Crystal & Case & Method & Remark & Result \\
\hline
gaseous SnH2(iPr) & name: dihydrido(isopropyl)tin & CCSD(T)//ωB97X-D3(BJ) & not checked against measurements & VIE 7.65 eV; adiabatic IP 6.95 eV; electron affinity (vertical) 1.23 eV; AEA 1.83 eV; VDE (anion) 2.23 eV \\
gaseous Si(vinyl)Cl & name: chloro(vinyl)silicon & PBE0-D3(BJ)//ωB97X-D3(BJ) & not checked against measurements & VIE 8.80 eV; adiabatic IP 8.35 eV; electron affinity (vertical) 0.97 eV; AEA 1.25 eV; VDE (anion) 1.41 eV \\
gaseous SnH2(SiH3) & name: dihydrido(silyl)tin & PBE0-D3(BJ)//ωB97X-D3(BJ) & not checked against measurements & VIE 7.92 eV; adiabatic IP 7.20 eV; electron affinity (vertical) 1.40 eV; AEA 2.11 eV; VDE (anion) 2.63 eV \\
gaseous 1-C4F8 & name: octafluoro-1-butene & B2GP-PLYP-D3(BJ)//ωB97X-D3(BJ) & - & VIE 10.92 eV; adiabatic IP 10.33 eV; AEA 0.38 eV \\
gaseous SbH2(vinyl) & name: dihydrido(vinyl)antimony & PBE0-D3(BJ)//ωB97X-D3(BJ) & not checked against measurements & VIE 9.23 eV; first adiabatic ionization energy (cation relaxes to a rearranged structure) 7.41 eV \\
gaseous Bi(OH)3 & name: trihydroxobismuth & r²SCAN-D4//ωB97X-D3(BJ) & not checked against measurements & VIE 9.97 eV; adiabatic IP 9.63 eV; AEA 0.65 eV; VDE (anion) 2.13 eV \\
gaseous GeF(NH2)3 & name: triaminofluorogermane & B2GP-PLYP-D3(BJ)//ωB97X-D3(BJ) & not checked against measurements & VIE 10.30 eV; adiabatic IP 9.12 eV \\
gaseous SiFCl3 & name: trichlorofluorosilane & ωB97M-V//ωB97X-D3(BJ) & - & VIE 12.10 eV; adiabatic IP 11.63 eV; AEA 0.57 eV \\
gaseous Sb(OEt)2 & name: diethoxoantimony & B2GP-PLYP-D3(BJ)//ωB97X-D3(BJ) & not checked against measurements & VIE 7.29 eV; adiabatic IP 6.71 eV; electron affinity (vertical) 0.80 eV; AEA 1.18 eV; VDE (anion) 1.30 eV \\
gaseous AlBrI2 & name: bromodiiodoaluminium & ωB97M-V//ωB97X-D3(BJ) & - & VIE 9.85 eV; adiabatic IP 9.50 eV \\
gaseous InMe2 & name: dimethylindium & B2GP-PLYP-D3(BJ)//ωB97X-D3(BJ) & not checked against measurements & VIE 6.79 eV; adiabatic IP 5.79 eV; electron affinity (vertical) 0.80 eV; AEA 1.23 eV; VDE (anion) 1.46 eV \\
gaseous In(NMe2)2 & name: bis(dimethylamido)indium & ωB97M-V//ωB97X-D3(BJ) & not checked against measurements; spin-contaminated & VIE 7.10 eV \\
gaseous IrCl2(OH) & name: dichloro(hydroxo)iridium & CCSD(T)//ωB97X-D3(BJ) & not checked against measurements; a ground state's spin is unsure & VIE 9.24 eV; adiabatic IP 9.14 eV; electron affinity (vertical) 2.10 eV; AEA 2.97 eV \\
gaseous SiMe2(NHSiMe3) & name: dimethyl(trimethylsilylamido)silicon & PBE0-D3(BJ)//ωB97X-D3(BJ) & not checked against measurements & VIE 6.61 eV; adiabatic IP 5.46 eV; electron affinity (vertical) 0.11 eV; AEA 0.87 eV; VDE (anion) 1.63 eV \\
gaseous NiH(acac) & name: (acetylacetonato)hydridonickel & ωB97M-V//ωB97X-D3(BJ) & not checked against measurements; spin-contaminated & VIE 8.81 eV \\
gaseous TaO2Br & name: bromodioxotantalum & CCSD(T)//ωB97X-D3(BJ) & not checked against measurements & VIE 10.78 eV; adiabatic IP 10.48 eV; electron affinity (vertical) 2.60 eV; AEA 2.78 eV; VDE (anion) 2.92 eV \\
gaseous PdCpF & name: (cyclopentadienyl)fluoropalladium & r²SCAN-D4//ωB97X-D3(BJ) & not checked against measurements; a ground state's spin is unsure & VIE 8.02 eV; adiabatic IP 7.73 eV; electron affinity (vertical) 1.43 eV; AEA 1.93 eV \\
gaseous Ta(NtBu)(OH)2 & name: (tert-butylimido)dihydroxotantalum & r²SCAN-D4//ωB97X-D3(BJ) & not checked against measurements & VIE 7.47 eV; adiabatic IP 6.84 eV; electron affinity (vertical) 0.62 eV; AEA 0.73 eV; VDE (anion) 0.79 eV \\
gaseous SiEt3 & name: triethylsilicon & ωB97M-V//ωB97X-D3(BJ) & not checked against measurements & VIE 6.89 eV; adiabatic IP 5.84 eV; electron affinity (vertical) 0.40 eV; VDE (anion) 1.56 eV \\
gaseous IrFCl2 & name: dichlorofluoroiridium & ωB97M-V//ωB97X-D3(BJ) & not checked against measurements & VIE 10.23 eV; electron affinity (vertical) 3.11 eV; AEA 3.40 eV; VDE (anion) 3.60 eV \\
gaseous Zr(NMe2) & name: (dimethylamido)zirconium & r²SCAN-D4//ωB97X-D3(BJ) & not checked against measurements; a ground state's spin is unsure & VIE 5.56 eV; first adiabatic ionization energy (cation relaxes to a rearranged structure) 5.48 eV; electron affinity (vertical) 0.51 eV; AEA 0.59 eV \\
gaseous Mn(EtCp) & name: (ethylcyclopentadienyl)manganese & ωB97M-V//ωB97X-D3(BJ) & - & VIE 6.67 eV; adiabatic IP 6.42 eV \\
gaseous W(NH2) & name: amidotungsten & B2GP-PLYP-D3(BJ)//ωB97X-D3(BJ) & not checked against measurements; a ground state's spin is unsure & VIE 6.83 eV; adiabatic IP 6.83 eV; electron affinity (vertical) 0.35 eV; AEA 0.46 eV \\
gaseous GaH3 & name: gallium trihydride & r²SCAN-D4//ωB97X-D3(BJ) & this method's mean absolute error is over its lab check's limit & VIE 11.03 eV \\